Crystal  Space group  Method  Calculated band gap [eV]
AlCuSi2As4  P-42m, no. 111  r2SCAN+rVV10  0.26
TiNiF8  C2, no. 5  r2SCAN+rVV10  1.43